## rhombohedral Co2 Cu2 Pt3 [R3m, no. 160]
rMS-RPBEl results
remark: doubtful: it includes the strain energy of another functional's geometry
E_form: -0.04 eV atom⁻¹

## monoclinic Cd1 Cu2 Ge1 Se2 Te2 [C2, no. 5]
GGA-PBEsol results
E_form: -0.22 eV atom⁻¹

## cubic beryllium peroxide [Pa-3, no. 205]
GGA-PBEsol results
E_form: -1.53 eV atom⁻¹

## tetragonal Au1 Ni2 Zn1 [I4/mmm, no. 139]
TPSS results
remark: doubtful: it includes the strain energy of another functional's geometry
E_form: -0.10 eV atom⁻¹

## hexagonal Al3 Pd2 U1 [P6/mmm, no. 191]
r2SCAN-L results
remark: not the ground state
E_form: -0.74 eV atom⁻¹

## cubic Al1 Co1 Pt1 Ru1 [F-43m, no. 216]
RPA@PBEsol results
remark: doubtful: it includes the strain energy of another functional's geometry
E_form: -0.13 eV atom⁻¹

## monoclinic In6 N2 P3 Sb1 [Pm, no. 6]
PET-OMat-S (machine-learned potential) results
E_form: 0.02 eV atom⁻¹

## rhombohedral lithium hexafluorostannate [R3, no. 146]
PET-MAD-S 1.6 (machine-learned potential) results
E_form: -2.96 eV atom⁻¹

## hexagonal copper(II) sulfide [P6_3mc, no. 186]
rSCAN results
remark: doubtful: it includes the strain energy of another functional's geometry
E_form: -0.27 eV atom⁻¹
measured: CuS (covellite, P63/mmc): formation enthalpy -0.275 eV/atom (298.15 K)

## orthorhombic Hf1 Mg3 Pt6 Ti2 [Cmmm, no. 65]
MACE-MPA-0 (machine-learned potential) results
remark: doubtful: it relaxed to a cell whose proportions differ from the given one's by over 8%
E_form: -0.92 eV atom⁻¹

## rhombohedral In1 O1 Sc2 [R-3m, no. 166]
RPA@r2SCAN results
E_form: -1.75 eV atom⁻¹

## tetragonal Ru1 Ti3 [P4/mmm, no. 123]
RPA@PBEsol results
remark: doubtful: it includes the strain energy of another functional's geometry
E_form: -0.33 eV atom⁻¹

## rhombohedral Al2 Eu1 Pt1 [R3m, no. 160]
MACE-MPA-0 (machine-learned potential) results
E_form: -0.78 eV atom⁻¹

## tetragonal Co4 Pt5 [I4/mmm, no. 139]
GGA-PBEsol results
E_form: -0.06 eV atom⁻¹

## CoPd7 [Fm-3m]
SevenNet-0 (machine-learned potential) results
E_form: 0.02 eV atom⁻¹

## trigonal Hf1 La1 O6 Sb1 [P312, no. 149]
LAK results
E_form: -3.13 eV atom⁻¹